DFT results

r2SCAN+rVV10 gives one He atom on free-standing graphene with a divacancy whose 4 rim atoms each carry one H (physically adsorbed) a distance from the centre plane of the sheet of 2.58 angstrom, a lateral offset from the center of the defect of 1.65 angstrom, an AIM atomic charge q(He) of 0.00 e, a shortest distance between the guest He and the H atoms of the sheet of 2.83 angstrom, a shortest distance between the guest He and the C atoms of the sheet of 3.30 angstrom and a maximum displacement of the membrane atoms of 0.00 angstrom.